DFT results

Within HSE06, a Sc substitutional on Hf neighboring a Zr substitutional on Hf in baddeleyite-type hafnium oxide (charge 0, spin 1/2, about C1 symmetry, nucleus: O with 2 Hf at 2.02 to 2.11 Å and 1 Sc at 2.06 Å, 2.77 Å from the atom with the most spin) is found to have a l = 1 component of the spin population in the atom's PAW sphere of 0.031 electrons.